We ran r2SCAN-D4//ωB97X-D3(BJ) (ωB97X-V for some structures) on the gas-phase ligand exchange Mo(N(CH3)2)4 + Si2H6 → MoH(N(CH3)2)3 + CH3N(CH3)SiH2SiH3 (remark: not checked against measurements) and found that its ΔHTS (T = 298 K, triplet, step 2/2, rel. to separated reactants) is 31.8 kJ mol⁻¹.

We ran HISS + one-dimensional multiphonon theory with HSE06 coupling on Be on Al's site next to a vacancy of N in wurtzite AlN [P63mc] (net spin 0 μB at charge 0 and 1 μB at charge -1) (remark: from an extrapolated curve; such values missed their lab check badly, and real capture can be far faster) and found that its electron capture cross-section σn at 300 K via direct multiphonon emission, defect charge q = 0 before capture is 1.1e-15 cm².

When the reaction O-Sn(NMe2)3* + N2H4 → O-Sn(NMe2)2(NHNH2)* + HNMe2 (co-reactant's ligand exchange; following O-H* + Sn(NMe2)4 → O-Sn(NMe2)3* + HNMe2; the grafted Sn is bonded to one O of the surface) on α-cristobalite SiO₂(101) surface with 4.9 single silanol groups/nm² (1.63 nm² supercell) is calculated with rev-vdW-DF2//r2SCAN+rVV10 (remark: not checked against measurements), the energy of adsorption of the unreacted species (exothermic taken as negative) is -0.82 eV, the energy of the separated products relative to the separated reactants is -0.09 eV, the ΔE_rxn (separated reactants → separated products, best site found) is -0.20 eV, the energy of the adsorbed products relative to the separated reactants, prior to desorption is -0.77 eV and the desorption energy of the gas-phase product is 0.68 eV.

We ran DFT-HSE06 on a pair made of hafnium-site lanthanum and silicon on the hafnium site (La_{Hf}–Si_{Hf}) in zircon-type hafnium(IV) silicate (charge -2, spin 1/2, about C1 symmetry, nucleus: Hf with 8 O at 2.00 to 2.36 Å, 3.94 Å from the atom with the most spin) and found that its spin-up minus spin-down electron count in the atom's Voronoi cell is 0.002 electrons and its d-orbital spin population in the atom's PAW sphere is 0.002 electrons.

We ran DD-PBE0 on HSE06 geometries on N on O's site next to Si on Hf's site in HfO2 [Pca21] (charge 0, spin 1/2, on the O site with 3 Hf at a mean 2.10 Å, about C1 symmetry, nucleus: Hf with 6 O at 2.11 to 2.29 Å and 1 N at 2.29 Å, 2.29 Å from the atom with the most spin) (remark: this charge is never the stable one; the electron may be partly the host's own) and found that its spin-up minus spin-down electron count in the atom's Voronoi cell is -0.007 electrons.

We ran DFT-PBEsol on manganese at the (110) twist boundary (Σ3) of bcc molybdenum (substitutional at Mo site, 4.75 solute atoms/nm²) and found that its m_Mn, magnetic moment of the Mn solute is 2.26 μB.

We ran r2SCAN+rVV10 on initially clean a-Al₂O₃ after O → 2 Cl exchange at 5.4 O sites per nm² (1.11 nm² surface cell) (remark: a rebuilt layer, which a real surface needn't reach; from a provisional projection; one patch of a glass that a learned potential made) and found that its bond-averaged Cl-Al ICOHP for added Cl atoms with Al coordination number 2 is -4.65 eV and its mean ICOBI per Cl–Al bond, added Cl with 2 Al neighbours is 0.54.

We ran RPBE on rescaled r2SCAN geometries on the bromine interstitial (Brᵢ) in cubic palladium (Pd) [Fm-3m] (lowest-energy site, Br coordinated by 6 Pd, relative to gas-phase Br₂) (remark: not checked against measurements; run without spin, though r2SCAN would give the crystal moments; the small cell strains the interstitial, raising its energy) and found that its solution energy E_sol excluding zero-point energy is 4.02 eV and its E_sol incl. r2SCAN ZPE is 4.06 eV.

When Si–hfac bond cleavage on Ir(100) (SiOC(CF₃)(CHC(CF₃)(O))* → hfac* + Si*) (hfac: hexafluoroacetylacetonate) is calculated with rev-vdW-DF2 (remark: this method missed its lab check), the Ea from the adsorbed reactant is 0.43 eV.

We ran DD-RSH-CAM on aluminum-site iron (Fe_{Al}) in rhombohedral perovskite lanthanum aluminium oxide and found that its d_min(Fe–O), q = +3 is 1.86 angstrom, its Fe displacement from the ideal lattice site, charge state +3 is 0.06 angstrom, its d_min(Fe–O), q = 0 is 1.97 angstrom, its Fe displacement from the ideal lattice site, charge state 0 is 0.00 angstrom, its d_min(Fe–O), q = -1 is 2.03 angstrom and its Fe displacement from the ideal lattice site, charge state -1 is 0.00 angstrom.

When an Al atom (bonded to 4 O at 1.77 to 2.01 Å and 1 N at 2.01 Å; bonded to the added N; 0.1 Å into the amorphous InGa3Zn2O8 from the interface) at N on O's site with added H (charge 0; 1.0 Å into the amorphous InGa3Zn2O8 from the interface) in a stack of amorphous Al2O3 on amorphous InGa3Zn2O8 is calculated with HSE06 ΔSCF (remark: atoms' shifts narrowly missed their lab check; one small model of the interface; the frozen core made Al's shifts 12% off in test molecules), the Al 2p BE shift vs. the same atom without the defect is -0.10 eV.

When an In atom (bonded to 5 O; 3.65 Å from the defect) at an O vacancy holding one H (charge +1; as H on metal; the missing O was bonded to 2 In and 2 Zn; nearest metals Zn at 2.0 Å, In at 2.1 Å, Zn at 2.1 Å, In at 2.5 Å and Zn at 2.9 Å) in amorphous indium zinc oxide with an atomic In:Zn ratio of 1:2 is calculated with LAK on r2SCAN geometries (remark: such values missed their lab check, which had only other elements; a learned potential made the glass; the sign means little, as η is near 1), the C_Q (e²qQ/h) of ¹¹⁵In is -107 MHz.